First-principles data

PBEsol+DMFT at 600 K with a fixed double counting, paramagnetic gives ZrMn2Si2 [I4/mmm] (double counting: fixed, kelvin: 600) a paramagnet's gap by DMFT of 0.0 eV, a paramagnet's largest lasting local moment along one axis by DMFT of 2.0 μB and a largest instantaneous local moment along one axis by DMFT of 2.63 μB.
DFT-r2SCAN gives Na4Ni3FeO8 [C2/m] a volume of 10 Å³ per atom.
DFT-PBE predicts that Na13Zn4As3 [P-6m2] has a volume of 28 Å³ per atom.
r²SCAN+U predicts that KMnCl3 (potassium manganese trichloride) [Imma] has a calculated band gap of 4.6 eV.
r²SCAN+rVV10 predicts that CuNb3S6 [Cmc21] (without spin polarization) has a calculated band gap of 0.0 eV.
DFT-PBE gives CrAu3 [Pm-3m] a magnetic moment of 1.1 μB per atom.
DFT-r2SCAN predicts that Cd2Al6Se2S9 [P1] has a volume of 23 Å³ per atom.
DFT-HSE06 predicts that Tl2HgF4 [P4/mmm] has a calculated least direct gap of 3.44 eV.
r²SCAN+rVV10 predicts that CuCoO3 [R-3] has a magnetic moment of 0.0 μB per atom.
r²SCAN+U predicts that Sr3CoO5 [P63] has a formation energy of -2.4 eV per atom.
HSE06 with spin-orbit coupling predicts that CaLu2Ag2S5 [R3m] has an excess of the least direct gap over the band gap by HSE06 with spin-orbit coupling of 0.52 eV and a narrowing of HSE06's band gap by spin-orbit coupling of 0.02 eV.
r²SCAN+rVV10 predicts that CaLaNiO4 [I4mm] has a density of 5.88 g/cm³, an energy above competing phases of 42 meV/atom, a cohesive energy of 5.97 eV/atom and a states at Fermi level of 0.12 per eV per atom.
r²SCAN+U gives KCrTi2O6 [C2/m] a calculated least direct gap of 1.65 eV.
DFT-r2SCAN predicts that CuAl2PN4 [I-42m] has a Debye mean of the sound speeds of 5.82 km/s, a highest sound speed in any direction of 10.14 km/s, a lowest sound speed in any direction of 4.17 km/s, an acoustic impedance of a polycrystal of 40.2 MRayl and a least lattice thermal conductivity at 300 K by Cahill's model of 1.61 W/(m K).
PBEsol+DMFT at 600 K, paramagnetic gives Tl2MnO4 [C2/m] (double counting: following, kelvin: 600) a gap of the paramagnet by DMFT of 0.0 eV, a mass enhancement by DMFT of 2.2, an electronic heat capacity coefficient γ by DMFT, per formula unit of 38.1 mJ/(mol K²), a paramagnet's largest lasting local moment along one axis by DMFT of 1.0 μB and a largest instantaneous local moment along one axis by DMFT of 1.96 μB.
r²SCAN+rVV10 predicts that KLaF4 [I41/amd] has a calculated band gap of 7.3 eV.